Calculated properties

Y$_{3}$Pd$_{3}$Ga$_{8}$ (001) surface in Immm by RPBE -> DFT-RPBE adsorption energy E$_{ad}$ of molecularly adsorbed H$_{2}$ -0.08 eV
Mn$_{3}$Re$_{2}$O$_{10}$ in R-3m by r2SCAN+rVV10 -> shear modulus μ 11 GPa, tensile modulus 29 GPa
calcium polonide in Fm-3m by r2SCAN meta-GGA -> high-frequency dielectric constant ε$_{∞}$ (r2SCAN) 6.80
TeSe$_{5}$ in C2 by r2SCAN+rVV10 -> volume 28 A^3/atom
VMo$_{2}$Si$_{6}$ (013) surface in Immm by r2SCAN meta-GGA -> workfunction 4.5 eV
Mg$_{3}$B$_{2}$N$_{4}$ (110) surface in P4$_{2}$/nnm by r2SCAN meta-GGA -> surface energy σ 0.4 J/m^2
Sr6GeSiN6 in R-3, no spin by r2SCAN meta-GGA -> formation energy from the elements -0.9 eV atom⁻¹
Ba$_{2}$PdO$_{3}$ in Immm by HSE06 hybrid DFT -> calculated minimum direct energy gap 2.18 eV, mass density 6.83 g/cm3, energy relative to competing phases -40 meV atom⁻¹
YAgSb$_{2}$ in P4/nmm by r2SCAN meta-GGA -> mass density 7.43 g/cm3, energy relative to competing phases -5 meV atom⁻¹, cohesive energy of the solid 3.72 eV atom⁻¹, N(E$_{F}$) 0.27 per eV per atom
Au$_{2}$SiS$_{3}$ (201) surface in C222 by r2SCAN+rVV10 -> surface energy σ 0.6 J/m^2
FeThO3 in Pnma by r2SCAN+U -> max. atomic moment 3.40 μB, saturation magnetic polarisation J$_{s}$ 0.00 T, energetic preference for ferromagnetism over the lowest-lying alternative ordering -48 meV per magnetic atom
Ca7MnTaW7O32 in P1 by r2SCAN+U+rVV10 -> shear modulus μ 36 GPa, tensile modulus 96 GPa
pyrochlore lutetium pyrogermanate by r2SCAN meta-GGA -> ε(0) 19
Sc$_{2}$Sn$_{3}$Cl$_{12}$ in Pm by r2SCAN+rVV10 -> volume 28 A^3/atom
SrCaMgTeO$_{6}$ (11-1) surface in Pc by r2SCAN meta-GGA -> surface energy σ 1.4 J/m^2
Cd2Al6Te11 in C2 by the study of doping limits (r2SCAN+rVV10, against HSE06's band edges) -> p-type doping limit relative to the valence band maximum 0.77 eV, n-type doping limit (E$_{CBM}$ − E$_{F}$) 0.83 eV, lesser of the p-type doping limit above E$_{V}$ and the n-type doping limit below E$_{C}$ 0.77 eV
K8Ba8BiNb7S32 in Pm by HSEsol -> volume 28 A^3/atom
Nd$_{2}$CuGa$_{3}$ in Imm2 by GGA-PBEsol (remark: 4f moments left out) -> net magnetic moment μ 0.0 Bohr magnetons per atom
Rb$_{3}$Li$_{2}$ZnAsTe$_{2}$ in Pmmn by HSE06+D3 -> calculated bandgap 2.0 eV
NiFeTi$_{3}$Mo$_{17}$S$_{39}$ in P1 by r2SCAN meta-GGA -> incompressibility 50 GPa
HfNb3Se2 in P21/m by r2SCAN+rVV10 -> net magnetic moment μ 0.0 Bohr magnetons per atom
zinc tin phosphide in Pmc2$_{1}$ by HSE06 hybrid DFT -> calculated bandgap 1.4 eV; vs measured: ZnSnP2 (I-42d): band gap = 1.66 eV (298 K, direct)
Zr$_{2}$Te in P4/nmm by GGA-PBEsol -> shear modulus μ 45 GPa, tensile modulus 113 GPa
Ba$_{4}$Zn$_{3}$Si$_{20}$ in Pm-3n by r2SCAN meta-GGA -> volume 21 A^3/atom
CuMg$_{8}$Mn$_{7}$O$_{24}$ in P-1 by r2SCAN+U (remark: the magnetic order is undecided) -> max. atomic moment 2.63 μB, saturation magnetic polarisation J$_{s}$ 0.60 T, energetic preference for ferromagnetism over the lowest-lying alternative ordering -5 meV per magnetic atom
ZrTa$_{2}$C$_{3}$ in Fddd by r2SCAN meta-GGA -> net magnetic moment μ 0.0 Bohr magnetons per atom
Fe$_{6}$CoAu$_{2}$ in P4/nmm by r2SCAN meta-GGA (remark: the magnetic order is undecided) -> net magnetic moment μ 2.0 Bohr magnetons per atom
NbFeSn (100) surface in F-43m by r2SCAN meta-GGA -> workfunction 3.6 eV
VTi₂KSb₅ in Cmmm by r2SCAN+rVV10 -> net magnetic moment μ 0.0 Bohr magnetons per atom
Ba$_{6}$Mo$_{5}$O$_{20}$(BO$_{3}$) in P-1 by r2SCAN+U -> incompressibility 56 GPa
ZnF$_{2}$·H$_{2}$O (110) surface in Cmcm by r2SCAN meta-GGA -> surface energy σ 0.3 J/m^2
Mg11BeSi12SbAs23 in P1, (100) surface by r2SCAN meta-GGA -> surface energy σ 0.8 J/m^2